HSE06 gives Ag4O3 in I41/amd a density of states within about 0.4 eV of the Fermi level of 0.312 states/eV per atom.